Computed values

ScZrP₂ [#166] | MACE-MPA-0 (machine-learned potential) | lowest zone-centre optic mode frequency (negative when imaginary) 152.9 cm^-1
Pd₇PbAs₂ [#139] | PBEsol | lowest zone-centre optic mode frequency (negative when imaginary) 61.92 cm^-1 | reflectance at 589 nm 58.43 % | RI at 589 nm 2.510 | optical constant k at λ = 589 nm 3.440 | RI at 193 nm 1.612 | optical constant k at λ = 193 nm 1.626
FrKCuAuTe₂ [#156] | PET-MAD-S 1.6 (machine-learned potential) | lowest zone-centre optic mode frequency (negative when imaginary) 32.15 cm^-1
Ti₃Pt₄Bi₄ [#121] | PET-OMAD-S (machine-learned potential) | lowest zone-centre optic mode frequency (negative when imaginary) 59.90 cm^-1
NiAu₅Ga₂Bi₂ [#156] | PET-OMat-S (machine-learned potential) (remark: doubtful: it relaxed to a cell whose proportions differ from the given one's by over 8%) | lowest zone-centre optic mode frequency (negative when imaginary) 14.50 cm^-1
YTiVIr₂ [#119] | PET-OMAD-S (machine-learned potential) | lowest zone-centre optic mode frequency (negative when imaginary) 106.5 cm^-1
SbTlF6 [R-3] | PET-MAD-S 1.6 (machine-learned potential) | lowest zone-centre optic mode frequency (negative when imaginary) 41.89 cm^-1
LiIn₃As₂S₂ [#115] | PBEsol | lowest zone-centre optic mode frequency (negative when imaginary) 42.31 cm^-1
Ni₄IrCu₂ [#12] | PET-OMat-S (machine-learned potential) | lowest zone-centre optic mode frequency (negative when imaginary) 105.3 cm^-1
Ta2V2Cr7FeMo4 [I-42m] | SevenNet-l3i5 (machine-learned potential) | lowest zone-centre optic mode frequency (negative when imaginary) 94.71 cm^-1
BiGaSeO₆ [#149] | PET-OMAD-S+D3(BJ) (machine-learned potential) | lowest zone-centre optic mode frequency (negative when imaginary) 104.9 cm^-1
ZrNbNi12Sb2 [I4/mmm] | PBEsol | lowest zone-centre optic mode frequency (negative when imaginary) 111.0 cm^-1
SnHfBr6 [C2/m] | rev-vdW-DF2 | lowest zone-centre optic mode frequency (negative when imaginary) 31.48 cm^-1
Nb₂TaAl [#123] | PBEsol | lowest zone-centre optic mode frequency (negative when imaginary) 144.9 cm^-1
InSeBr [P63mc] | PET-OMAD-S+D3(BJ) (machine-learned potential) | lowest zone-centre optic mode frequency (negative when imaginary) 25.93 cm^-1
MgZn₃STe₃ [#160] | PET-OMat-S (machine-learned potential) | lowest zone-centre optic mode frequency (negative when imaginary) 32.39 cm^-1
MgGeO₃ [#155] | PBEsol | lowest zone-centre optic mode frequency (negative when imaginary) 207.1 cm^-1
B₆PN₃Sb₂ [#156] | PET-OMat-S (machine-learned potential) | lowest zone-centre optic mode frequency (negative when imaginary) 60.94 cm^-1
Rb₂CuCl₃ [#139] | PBEsol | lowest zone-centre optic mode frequency (negative when imaginary) -98.35 cm^-1 | mean clamped-ion dielectric constant 3.021 | long-wavelength index of refraction (isotropic average) 1.738 | birefringence n∥ − n⊥ relative to the optic axis 0.075
MgSnF6 [P312] | PBEsol+D3(BJ) | lowest zone-centre optic mode frequency (negative when imaginary) 127.7 cm^-1
CaLaIrZn [#38] | HSE06 | lowest zone-centre optic mode frequency (negative when imaginary) 69.17 cm^-1
Zr₄Ni₅Ag₃Sn₄ [#215] | PET-OMat-S (machine-learned potential) | lowest zone-centre optic mode frequency (negative when imaginary) 22.50 cm^-1
Ir4NiCu [P3m1] | PET-OMat-S (machine-learned potential) | lowest zone-centre optic mode frequency (negative when imaginary) 47.11 cm^-1
CsScTe2 [P63/mmc] | SevenNet-0 (machine-learned potential) | lowest zone-centre optic mode frequency (negative when imaginary) 20.33 cm^-1